DFT results

We ran ωB97M-V//r²SCAN+rVV10 with a CCSD(T) cluster correction on the reaction H* + H* → H2(g) (recombinative desorption) at the two atoms of one dimer (Si-H and Si-H) on H-covered Si(001)-2×1, with one Ge atom just under the site (2.36 nm² cell) (remark: not checked against measurements) and found that its reaction energy (to the separated products) is 2.26 eV, its reaction energy (to the adsorbed products, before desorption) is 2.21 eV and its desorption energy of the gaseous product is 0.05 eV.
When Si2H6 adsorbed on bare NiSi(010), in the setting Pnma, whose b is the shortest axis (coverage 0.89 per nm², intact) is calculated with r²SCAN+rVV10 (remark: the thin slab distorts; the surface is metastable, as it has a lower form; at best metastable, as a reacted form is lower in r2SCAN+rVV10), the deformation energy of the surface is 0.80 eV, the deformation energy of the adsorbate is 2.48 eV, the interaction energy of the deformed adsorbate and surface is -5.18 eV and the nonlocal dispersion term of the adsorption energy is -0.39 eV.
When isolated Zr atom on a suspended pristine 1T-PtSe2 monolayer (at the transition state for passing through) is calculated with r²SCAN+rVV10 (remark: the spin state depends on the k-mesh), the Hirshfeld moment of Zr is 0.86 μB and the net spin moment is 2 μB.
We ran r2SCAN meta-GGA on an O atom (bonded to 1 Ga and 2 Zn; 3.33 Å from the defect) at an O vacancy (charge +2; the missing O was bonded to 3 Ga; nearest metals Ga at 1.7 Å, Ga at 1.9 Å, Zn at 3.1 Å, Zn at 3.3 Å and Ga at 3.4 Å) in a-InGaZnO (In:Ga:Zn = 1:3:2) (remark: not checked against measurements; a learned potential made the glass; includes a lasting rearrangement of the glass; without the cell's charged background, about 0.2 eV higher per unit of positive charge; with the core hole its sign may differ) and found that its initial-state O 1s binding-energy shift (relative to its element's mean in the defect-free film) is -0.14 eV and its initial-state O 1s binding-energy shift (relative to the same atom without the defect) is -0.15 eV.
When initially bare AlN(10-10), after replacing 2.2 N per nm² by 3 F each (0.93 nm² cell) is calculated with HSE06//r²SCAN+rVV10, the shift of the vacuum level from the unmodified surface (against the potential deep in the slab) is 2.56 eV.
We ran r2SCAN meta-GGA on Cl on O's site next to F on O's site in monoclinic ZrO2 (P21/c) (charge +2, on the O site with 3 Zr at 2.05 to 2.16 Å) (remark: such values missed their lab check) and found that its initial-state O 1s binding-energy shift from the perfect crystal (one atom 2.3 Å from the defect's centre) is 0.36 eV, its initial-state O 1s binding-energy shift from the perfect crystal (one atom 2.5 Å from the defect's centre) is 0.58 eV, its initial-state O 1s binding-energy shift from the perfect crystal (one atom 3.3 Å from the defect's centre) is 0.42 eV, its initial-state O 1s binding-energy shift from the perfect crystal (one atom 3.4 Å from the defect's centre) is 0.70 eV, its initial-state O 1s binding-energy shift from the perfect crystal (mean over 2 atoms 3.5 Å from the defect's centre) is 0.23 eV and its initial-state O 1s binding-energy shift from the perfect crystal (one atom 3.7 Å from the defect's centre) is 0.32 eV.
We ran DFT (PBEsol) on Pt_3 on clean Ge(100)-p(2×2) with buckled dimers (lowest form found, including any reaction with the surface) (remark: the same calculation in r2SCAN+rVV10 missed its lab check; an atom lies within the surface; it reacts with the surface, and a lower structure may well be missing; the program warned about an electronic state) and found that its binding energy per atom against free atoms (positive if bound) is 6.36 eV.
When an In atom (bonded to 5 O; 2.67 Å from the defect) at interstitial H (charge -1; as a hydroxyl; nearest metals Zn at 2.4 Å, In at 2.7 Å, In at 2.8 Å, Ga at 2.9 Å and In at 3.1 Å) in a-InGaZnO (In:Ga:Zn = 2:2:1) is calculated with r2SCAN meta-GGA (remark: not checked against measurements; a learned potential made the glass; metals trap two of the electrons, and in HSE06 such forms are almost never as stable as charge +1; without the cell's charged background, about 0.2 eV higher per unit of positive charge; with the core hole its sign may differ), the initial-state In 1s binding-energy shift (relative to its element's mean in the defect-free film) is 0.21 eV and the initial-state In 1s binding-energy shift (relative to the same atom without the defect) is -0.10 eV.
We ran LAK on r²SCAN geometries on an O atom (bonded to 3 In; 3.46 Å from the defect) at interstitial H (charge +1; as a hydroxyl; nearest metals Ga at 2.4 Å, In at 2.6 Å, In at 2.9 Å, Zn at 3.0 Å and Ga at 3.1 Å) in a-InGaZnO (In:Ga:Zn = 2:3:1) (remark: such values missed their lab check; a learned potential made the glass; includes a lasting rearrangement of the glass; the sign means little, as η is near 1) and found that its quadrupole coupling C_Q of ¹⁷O is 3.60 MHz.
We ran RPBE//rev-vdW-DF2 on the reaction CHNH* → CH* + NH* on Ni(111) (remark: not checked against measurements) and found that its reaction energy (each species adsorbed separately) is -0.42 eV.
We ran r2SCAN meta-GGA on an In atom (neighbours O at 2.08, 2.12, 2.15, 2.15, 2.30 and 2.40 Å; nearest metal In at 3.16 Å; 4.42 Å from the defect) at an O vacancy (charge +1; the missing O was bonded to 2 Ga and 3 Zn; nearest metals Ga at 1.6 Å, Zn at 2.3 Å, Zn at 2.4 Å, Ga at 2.4 Å and Zn at 2.4 Å) in InGaZnO4 (amorphous, low density, 5.53 g/cm³) (remark: not checked against measurements; a learned potential made the glass; this method's Ga and In couplings were 30 to 70% too small in two measured radicals; the isotropic part lacks core polarization; this form is never the stable one in HSE06) and found that its isotropic ¹¹⁵In hyperfine coupling is 81.7 MHz, its principal ¹¹⁵In hyperfine value (smallest in size) is 78.8 MHz, its principal ¹¹⁵In hyperfine value (middle in size) is 79.3 MHz and its principal ¹¹⁵In hyperfine value (largest in size) is 87.0 MHz.
We ran LAK + defect scattering theory on off-center F on Si's site in NiSi2 (Fm-3m) (remark: not checked against measurements; the real crystal may never be dilute in its defects) and found that its residual resistivity in the dilute limit is 38.4 μΩ cm per at.%.
We ran r²SCAN on r²SCAN+rVV10 geometries on an Al atom (bonded to 2 C and Cl, and to N of the surface) of intact adsorbed AlMe2Cl on amorphous Si3N4 (NH2: 4.3 nm⁻², NH: 4.3 nm⁻²) (coverage 0.86 per nm²) (remark: one small patch, and a learned potential made the glass; the surface is metastable, as it has a lower form) and found that its Bader charge of Al (ground state) is 2.33 e, its Bader charge of Al (with the core hole, counting its charge) is 2.44 e and its adsorbate's gain of Bader electrons with the core hole (which overstates the charge transfer) is 0.20.
When the reaction CNH* → NH* + C* on Sc/Si-terminated ScSi(010) (axes c < a < b) is calculated with harmonic transition-state theory on r²SCAN+rVV10//rev-vdW-DF2 (remark: the same calculation in rev-vdW-DF2 missed its lab check on barriers; the program warned about an electronic state), the log10 of the forward rate constant in s⁻¹ (200 °C) is 0.7, the log10 of the forward rate constant in s⁻¹ (300 °C) is 2.9, the log10 of the forward rate constant in s⁻¹ (400 °C) is 4.4 and the log10 of the backward rate constant in s⁻¹ (300 °C, per site at unit coverages) is 6.4.
We ran r²SCAN+rVV10 on w-AlN:In with In at 16.7% of cation sites ((0001) film at -1% biaxial strain, one quasi-random Al40In8N48 cell) (remark: not checked against measurements) and found that its longitudinal sound speed along c at open circuit is 9.78 km/s.
We ran r2SCAN meta-GGA on Zn/Ta co-doped rocksalt AlN with 16.7% Zn and 8.33% Ta on the cation sites (stress-free, one quasi-random Al36Zn8Ta4N48 cell) (remark: the same calculation in HSE06 missed its lab check) and found that its calculated band gap (counting any defect levels) is 1.24 eV.
When the gas-phase dissociative electron attachment e⁻ + AsH2Et → AsH2 + C2H5⁻ is calculated with CCSD(T)//ωB97X-D3(BJ) (remark: not checked against measurements), the thermochemical threshold energy at 0 K is 2.77 eV.
When the gas-phase reaction RuO4 + SiCl(OSiH3)3 → RuO3(OSi(OSiH3)3)Cl (second reactant: a molecular model of a chloride; surface modeled: silica) is calculated with ωB97X-D3(BJ) (remark: a species has a lower, rearranged form), the Si-Cl distance (broken bond, in the product) is 5.42 Å, the Si-Cl Mayer bond order (broken bond, in the product) is 0.00, the Ru-Cl distance (new bond in the product) is 2.37 Å, the Ru-Cl Mayer bond order (new bond in the product) is 0.97, the Si-O distance (new bond in the product) is 1.64 Å and the Si-O Mayer bond order (new bond in the product) is 1.05.
We ran r2SCAN meta-GGA on Si-doped wurtzite AlN with Si on 6.25% of cation sites and charge-compensating vacancies on 2.08% of cation sites ((0001) film at -2% biaxial strain, one quasi-random Al44Si3N48 cell, single domain) (remark: not checked against measurements) and found that its elastic constant C11 is 435 GPa, its elastic constant C12 is 164 GPa, its elastic constant C13 is 105 GPa, its elastic constant C33 is 430 GPa and its elastic constant C44 is 112 GPa.
We ran r²SCAN + Landauer transport on Cl at the Σ5 (310)[001] symmetric tilt grain boundary in fcc Cu (substituting for Cu, 4.95 solute atoms per nm²) (remark: this method missed its lab check on pure metals' clean boundaries; the solute changed the boundary's structure) and found that its specific resistance added to the clean boundary's is 0.733 fΩ m², its specific resistance is 0.886 fΩ m², its mean electron reflection probability is 50.3 % and its Landauer conductance per area is 0.5683 ×10¹⁵ S/m².
We ran ωB97M-V/SMD//B3LYP-D4 on the aqueous cleavage of the Si-O bond of Si(CH3)3-OSiH3 (a cluster model of a low-k organosilicate) by OH⁻ with N(CH3)4⁺ (3 further explicit waters, etchant at 1 mol/L, its parts already together, associative path) (remark: this method missed its lab check) and found that its Gibbs energy of the reactant complex relative to the separated reactants (25 °C) is 24.2 kJ/mol, its Gibbs energy of the first transition state relative to the separated reactants (Si-O forms, 25 °C) is 68.4 kJ/mol, its Gibbs energy of the intermediate relative to the separated reactants (adduct, 25 °C) is 50.2 kJ/mol, its Gibbs energy of the second transition state relative to the separated reactants (Si-O breaks, 25 °C) is 57.8 kJ/mol and its Gibbs energy of the product complex relative to the separated reactants (25 °C) is -6.3 kJ/mol.
We ran G0W0 from r²SCAN on amorphous oxide of indium and zinc, metal atomic ratio 5:1 (remark: a learned potential made the glass; larger cells give narrower gaps) and found that its calculated gap with tail states is 2.08 eV.
When atomic O adsorbed on hydroxylated tetragonal SrTiO3(001), SrO-ended, with 3.3 OH that bridge two Sr and 3.3 lattice OH per nm² (coverage 0.83 per nm²) is calculated with rev-vdW-DF2//r²SCAN+rVV10 (remark: not checked against measurements; the real surface's reconstruction is left out; the surface is metastable, as it has a lower form; a bond of the surface opens), the adsorption energy (negative if bound) is -2.95 eV and the adsorption energy (against half a free O2 molecule) is 0.13 eV.
We ran LAK on r²SCAN geometries on an O atom (bonded to 2 In, 1 Ga and 1 Zn; 3.32 Å from the defect) at an O vacancy holding two H (charge +2; as one H on metal and a hydroxyl; the missing O was bonded to 3 In; nearest metals In at 2.0 Å, In at 2.3 Å, In at 2.6 Å, In at 2.9 Å and In at 3.3 Å) in a-InGaZnO (In:Ga:Zn = 5:1:6) (remark: such values missed their lab check; a learned potential made the glass) and found that its quadrupole coupling C_Q of ¹⁷O is 1.70 MHz.